Calculated properties

rutile SnO2 (space group P42/mnm), Y on Sn's site, charge +1, spin 1, about C2v symmetry, nucleus: Sn with 6 O at 2.04 to 2.08 Å, 4.76 Å from the atom with the most spin, mean of 4 alike by r²SCAN on HSE06 geometries (remark: the isotropic part lacks core polarization) → ¹¹⁹Sn isotropic hyperfine parameter 16.6 MHz, anisotropic part (A∥ − a)/2 of the ¹¹⁹Sn hyperfine interaction -0.32 MHz